First-principles data

Compound	Case	Theory	Remark	Result
β-Si3N4(0001) with 6.0 F and 6.0 NH per nm²	Cl atom (bonded to Al; accepting an H bond from N) of intact adsorbed AlMe2Cl, coverage 0.67 per nm²	HSE06 ΔSCF on r2SCAN+rVV10 geometries	its lab check passed, but had no case like this	core-level Cl 2p3/2 binding energy (from the vacuum level of the adsorbate-free surface, calibrated to one measured line) 204.00 eV
hydroxyl-terminated monoclinic HfO2 (-111) (terminal OH: 2.3 nm⁻², bridging OH: 2.3 nm⁻², H2O: 2.3 nm⁻²)	Cl atom (bonded to Hf, and to Hf of the surface) of intact adsorbed HfCl4, surface coverage 0.76 nm⁻²	HSE06 ΔSCF on r2SCAN+rVV10 geometries	its lab check passed, but had no case like this; a bond of the surface opens	core-level Cl 2p3/2 binding energy (from the vacuum level of the adsorbate-free surface, calibrated to one measured line) 204.01 eV
fluorinated wurtzite ZnO(10-10) (F coverage 11.9 nm⁻²)	Cl atom (in Cl3Si; bonded to Si; one of 3 alike) of reacted SiCl4 (split into Cl3Si (on O) and Cl (on Zn)), surface coverage 0.75 nm⁻²	HSE06 ΔSCF on r2SCAN+rVV10 geometries	its lab check passed, but had no case like this; the surface is metastable, as it has a lower form; other products may be lower	core-level Cl 2p3/2 binding energy (from the vacuum level of the adsorbate-free surface, calibrated to one measured line) 206.90 eV
Si0.5Ge0.5(100)-(2×1) slab whose dimer atoms each carry one Cl	surface Cl atom (bonded to Si of the adsorbate; 2.4 Å above the adsorbate-free surface's top heavy atom) beside reacted trisilylamine (split into ClH8NSi3 (with Cl from the slab, with no bond to the surface) and H (on Ge)), surface coverage 0.82 nm⁻²	PBEsol ΔSCF on r2SCAN+rVV10 geometries	its lab check passed, but had no case like this; one random arrangement of the alloy; other products may be lower	core-level Cl 2p3/2 binding energy (from the vacuum level of the adsorbate-free surface, calibrated to one measured line) 204.94 eV
(101) surface of α-cristobalite SiO2 with a single-silanol density of 4.9 nm⁻²	Cl atom (in C2H5Cl3W; bonded to W; accepting an H bond from O; one of 3 alike) of the adsorbed product of the step O-WCl4* + BEt3 → O-WEtCl3* + BEt2Cl (earlier: WCl5 binds at O-H and loses Cl as HCl), surface coverage 0.61 nm⁻²	r2SCAN ΔSCF on r2SCAN+rVV10 geometries	its lab check passed, but had no case like this; the product may have lower forms	core-level Cl 2p3/2 binding energy (from the vacuum level of the adsorbate-free surface, calibrated to one measured line) 204.78 eV
Ir(111)-(2×2)-O (θ = 1/4, fcc sites)	Cl atom (bonded to Ge, and to Ir of the surface) of intact adsorbed GeCl4, surface coverage 0.98 nm⁻²	r2SCAN ΔSCF on r2SCAN+rVV10 geometries	its lab check passed, but had no case like this; at best metastable, as a reacted form is lower	core-level Cl 2p3/2 binding energy (from the Fermi level, calibrated to one measured line) 198.26 eV
clean MgO(100) slab	Cl atom (bonded to Ta, and to Mg of the surface; one of 4 alike) of intact adsorbed TaCl5, surface coverage 0.71 nm⁻²	HSE06 ΔSCF on r2SCAN+rVV10 geometries	its lab check passed, but had no case like this; a bond of the surface opens	core-level Cl 2p3/2 binding energy (from the vacuum level of the adsorbate-free surface, calibrated to one measured line) 203.60 eV
AlN(0001), with three F for every four top Al atoms	Cl atom (bonded to Zr, and to Al of the surface; one of 2 alike) of intact adsorbed ZrCl4, coverage 1.00 per nm²	PBEsol ΔSCF on r2SCAN+rVV10 geometries	its lab check passed, but had no case like this; the slab has an unscreened polarization field; the slab's own field lowers the top's lines by roughly 0.55 eV against the substrate's; a bond of the surface opens	core-level Cl 2p3/2 binding energy (from the vacuum level of the adsorbate-free surface, calibrated to one measured line) 205.56 eV
clean α-Al2O3(0001) slab	Cl atom (bonded to Al of the surface) of reacted WCl6 (split into Cl5OW (with O from the slab, on Al) and Cl (on Al)), surface coverage 0.73 nm⁻²	PBEsol ΔSCF on r2SCAN+rVV10 geometries	its lab check passed, but had no case like this; other products may be lower	core-level Cl 2p3/2 binding energy (from the vacuum level of the adsorbate-free surface, calibrated to one measured line) 203.93 eV
clean Si(100)-p(2×2) surface with asymmetric dimers	Cl atom (in Cl3Si; bonded to Si; one of 3 alike) of the adsorbed product of the step SiCl3* → SiCl2* + Cl* (earlier: Si2Cl6 dissociates at its bond to SiCl3; SiCl3 = trichlorosilyl), surface coverage 0.85 nm⁻²	PBEsol ΔSCF on r2SCAN+rVV10 geometries	its lab check passed, but had no case like this; the product may have lower forms	core-level Cl 2p3/2 binding energy (from the vacuum level of the adsorbate-free surface, calibrated to one measured line) 204.58 eV